Sr4Ca11CrO16 (space group I4/mmm) by r2SCAN0 -> D_calc 3.97 g cm⁻³, decomposition energy ΔE_d (compound minus competing phases) 83 meV per atom
AlSb (space group #216) by r2SCAN+rVV10 -> D_calc 4.23 g cm⁻³, decomposition energy ΔE_d (compound minus competing phases) -238 meV per atom, atomisation energy per atom 3.51 eV/atom [observed: density = 4.218 g/cm³ (298 K), cohesive energy = 3.6 eV per atom (enthalpy of atomisation)]
Lu16Zr15SiO56 (space group Cm) by r2SCAN -> D_calc 6.19 g cm⁻³, decomposition energy ΔE_d (compound minus competing phases) 131 meV per atom, atomisation energy per atom 7.28 eV/atom
SiO2 (space group #122) by r2SCAN+rVV10 -> D_calc 2.31 g cm⁻³, decomposition energy ΔE_d (compound minus competing phases) 20 meV per atom, atomisation energy per atom 6.54 eV/atom [observed: SiO2 (cristobalite): cohesive energy = 1845 kJ/mol; SiO2 (hexagonal): density = 2650 kg/m³ (298 K)]
CsIOF4 (space group #62) by r2SCAN -> D_calc 4.06 g cm⁻³, decomposition energy ΔE_d (compound minus competing phases) -61 meV per atom, atomisation energy per atom 3.09 eV/atom
Hf2Rh5Sn (space group Pbam) by r2SCAN -> D_calc 13.01 g cm⁻³, decomposition energy ΔE_d (compound minus competing phases) -111 meV per atom, atomisation energy per atom 6.32 eV/atom, density of states at the Fermi level 0.43 per eV per atom
L12-ordered CoPd3 by r2SCAN -> D_calc 11.03 g cm⁻³, atomisation energy per atom 4.25 eV/atom
chalcopyrite AgInTe2 by r2SCAN -> D_calc 5.82 g cm⁻³, decomposition energy ΔE_d (compound minus competing phases) -37 meV per atom, atomisation energy per atom 2.83 eV/atom [observed: density = 6.12 g/cm³ (chalcopyrite, X-ray), cohesive energy = 2.68 eV per atom (mass spectrometry)]
Sc3TlN (space group #221) by r2SCAN+rVV10 -> D_calc 6.71 g cm⁻³, decomposition energy ΔE_d (compound minus competing phases) -113 meV per atom, atomisation energy per atom 5.21 eV/atom, density of states at the Fermi level 0.45 per eV per atom
ZrNb4 (space group C2/m) by r2SCAN -> D_calc 8.13 g cm⁻³, decomposition energy ΔE_d (compound minus competing phases) 64 meV per atom, atomisation energy per atom 6.22 eV/atom, density of states at the Fermi level 1.49 per eV per atom
Y3Tl (space group #194) by r2SCAN -> D_calc 6.72 g cm⁻³, decomposition energy ΔE_d (compound minus competing phases) 62 meV per atom, atomisation energy per atom 3.87 eV/atom, density of states at the Fermi level 0.72 per eV per atom
Mn13Al4Ge2Sb2O28 (space group C2/m) by r2SCAN+U -> D_calc 4.74 g cm⁻³, decomposition energy ΔE_d (compound minus competing phases) -20 meV per atom
CePdAl (space group #189) by r2SCAN -> D_calc 7.18 g cm⁻³, decomposition energy ΔE_d (compound minus competing phases) 5 meV per atom, atomisation energy per atom 4.69 eV/atom, density of states at the Fermi level 1.30 per eV per atom
RuIr8 (space group #139) by r2SCAN -> D_calc 21.44 g cm⁻³, decomposition energy ΔE_d (compound minus competing phases) -6 meV per atom, atomisation energy per atom 7.04 eV/atom, density of states at the Fermi level 0.72 per eV per atom
Cd4MnTe5 (space group #82) by r2SCAN+rVV10 -> D_calc 5.59 g cm⁻³, decomposition energy ΔE_d (compound minus competing phases) 7 meV per atom, atomisation energy per atom 2.63 eV/atom
Mg3RuO6 (space group #146) by r2SCAN -> D_calc 4.34 g cm⁻³, decomposition energy ΔE_d (compound minus competing phases) 51 meV per atom, atomisation energy per atom 4.97 eV/atom, density of states at the Fermi level 0.35 per eV per atom
CdCl2 (space group R-3m), no spin by r2SCAN+rVV10 -> D_calc 4.11 g cm⁻³, atomisation energy per atom 2.75 eV/atom [observed: CdCl2 (R-3m): density = 4.08 g/cm³, cohesive energy = 2.53 eV per atom]
NaTl3S2 (space group #26) by r2SCAN+rVV10 -> D_calc 7.25 g cm⁻³, decomposition energy ΔE_d (compound minus competing phases) 39 meV per atom, atomisation energy per atom 2.98 eV/atom
BaZrTeO6 (space group #163) by r2SCAN -> D_calc 5.16 g cm⁻³, decomposition energy ΔE_d (compound minus competing phases) 11 meV per atom, atomisation energy per atom 5.53 eV/atom
TaS3 (space group #12) by r2SCAN -> D_calc 5.61 g cm⁻³, decomposition energy ΔE_d (compound minus competing phases) -47 meV per atom, atomisation energy per atom 5.15 eV/atom, density of states at the Fermi level 0.10 per eV per atom [observed: TaS3 (monoclinic, P21/m): density = 6.2 g/cm³ (X-ray diffraction)]
telluronevskite (Bi3TeSe2) by r2SCAN+rVV10 -> D_calc 7.96 g cm⁻³, decomposition energy ΔE_d (compound minus competing phases) 3 meV per atom, atomisation energy per atom 2.89 eV/atom, density of states at the Fermi level 0.05 per eV per atom
Y3C2 (space group #164) by r2SCAN+rVV10 -> D_calc 4.60 g cm⁻³, decomposition energy ΔE_d (compound minus competing phases) 13 meV per atom, atomisation energy per atom 6.12 eV/atom, density of states at the Fermi level 0.35 per eV per atom
Na2ZrGeO5 (space group #14) by r2SCAN -> D_calc 4.05 g cm⁻³, decomposition energy ΔE_d (compound minus competing phases) 5 meV per atom, atomisation energy per atom 5.42 eV/atom
Ta16GaC8As7 (space group #187) by r2SCAN -> D_calc 13.12 g cm⁻³, decomposition energy ΔE_d (compound minus competing phases) 24 meV per atom, atomisation energy per atom 7.24 eV/atom, density of states at the Fermi level 0.29 per eV per atom
CeTi2O6 (space group #15) by r2SCAN -> D_calc 5.20 g cm⁻³, decomposition energy ΔE_d (compound minus competing phases) 40 meV per atom, atomisation energy per atom 6.79 eV/atom
SrAlSiN3 (space group #4) by r2SCAN -> D_calc 4.18 g cm⁻³, decomposition energy ΔE_d (compound minus competing phases) 6 meV per atom, atomisation energy per atom 5.54 eV/atom [observed: SrAlSiN3 (orthorhombic, Cmc21): density = 4.145 g/cm³ (calculated from X-ray cell)]
Na3OBr (space group #221) by r2SCAN -> D_calc 2.95 g cm⁻³, decomposition energy ΔE_d (compound minus competing phases) -5 meV per atom, atomisation energy per atom 3.04 eV/atom
Tl2AgNbS4 (space group #70) by r2SCAN+rVV10 -> D_calc 5.77 g cm⁻³, decomposition energy ΔE_d (compound minus competing phases) 11 meV per atom, atomisation energy per atom 4.06 eV/atom
Ba3Sc2O5Se (space group #123) by r2SCAN -> D_calc 5.47 g cm⁻³, decomposition energy ΔE_d (compound minus competing phases) -13 meV per atom, atomisation energy per atom 6.07 eV/atom
Ti6Ge5 (space group #72) by r2SCAN+rVV10 -> D_calc 6.24 g cm⁻³, decomposition energy ΔE_d (compound minus competing phases) 13 meV per atom, atomisation energy per atom 5.27 eV/atom, density of states at the Fermi level 0.85 per eV per atom
Mg2Ti5C3 (space group #166) by r2SCAN -> D_calc 3.73 g cm⁻³, decomposition energy ΔE_d (compound minus competing phases) 32 meV per atom, atomisation energy per atom 5.61 eV/atom, density of states at the Fermi level 0.48 per eV per atom
MnAl2Si (space group #14) by r2SCAN -> D_calc 3.84 g cm⁻³, decomposition energy ΔE_d (compound minus competing phases) 88 meV per atom, atomisation energy per atom 3.93 eV/atom